Calculated properties

1. W₃Ag (P2/m, No. 10): PBE minimum first-shell distance around Ag 2.701 angstrom, longest Ag–X distance (X = first-shell neighbor) 3.257 angstrom
2. Ag (C2/m, No. 12): PBE minimum first-shell distance around Ag 2.907 angstrom, longest Ag–X distance (X = first-shell neighbor) 2.940 angstrom
3. Ag2CO3 (P21/m): PBEsol minimum first-shell distance around Ag 2.179 angstrom, longest Ag–X distance (X = first-shell neighbor) 2.422 angstrom
4. AgCu5Sn2 (Pm): PBEsol minimum first-shell distance around Ag 2.663 angstrom, longest Ag–X distance (X = first-shell neighbor) 2.930 angstrom
5. K2AgCoF6 (Fm-3m): PBE (remark: doubtful) minimum first-shell distance around Ag 2.326 angstrom, longest Ag–X distance (X = first-shell neighbor) 2.326 angstrom
6. IrAgCdSn (P2₁, No. 4): PBE minimum first-shell distance around Ag 2.719 angstrom, longest Ag–X distance (X = first-shell neighbor) 3.395 angstrom
7. Ag₃Cu₅O₄ (Cm, No. 8): PBEsol minimum first-shell distance around Ag 2.075 angstrom, longest Ag–X distance (X = first-shell neighbor) 2.122 angstrom